HfSi₂/3C-SiC (110) stack by r2SCAN with HSE06 band edges (remark: this method failed its lab check) → n-type Schottky barrier height 0.62 eV, p-type Schottky barrier height 1.60 eV
YS/3C-SiC (100) stack by r2SCAN with HSE06 band edges (remark: this method failed its lab check) → n-type Schottky barrier height 0.61 eV, p-type Schottky barrier height 1.61 eV
Pa3̄ PdSb₂ (110) deposited on Fm3̄m MgS (100) by r2SCAN+rVV10 with HSE06 band edges (remark: this method failed a lab check: a barrier's change between two metals on one substrate) → n-type Schottky barrier height 2.06 eV, p-type Schottky barrier height 1.77 eV
Cmcm TiSi₂ (001) deposited on I4̄2d CdSiAs₂ (110) by r2SCAN+rVV10 with HSE06 band edges (remark: this method failed a lab check: a barrier's change between two metals on one substrate) → n-type Schottky barrier height 0.53 eV, p-type Schottky barrier height 0.92 eV
Er₃Si₅/Si (111) stack, with interfacial Ca by r2SCAN with HSE06 band edges (remark: this method failed its lab check; 4f levels left out) → n-type Schottky barrier height 0.34 eV, p-type Schottky barrier height 0.78 eV
monolayer MoSSe (Se side down) on Ag(111) by r2SCAN+rVV10 with HSE06 band edges (remark: this method failed a lab check: a barrier's change between two contacts, against spectra) → n-type Schottky barrier height 0.604 eV, p-type Schottky barrier height 1.344 eV
4H-SiC–a-Si₀.₉Sc₀.₁O₁.₉₅ interface by r2SCAN with hybrid band edges (remark: a learned potential made the glass; this method failed a lab check: barrier for electrons) → conduction band offset E_c(Si₀.₉Sc₀.₁O₁.₉₅) − E_c(4H-SiC) 2.973 eV
P6₄22 TaSi₂ (0001) deposited on R3̄m MgB₉N (0001) by r2SCAN+rVV10 with HSE06 band edges (remark: this method failed a lab check: a barrier's change between two metals on one substrate) → n-type Schottky barrier height 1.26 eV, p-type Schottky barrier height 1.09 eV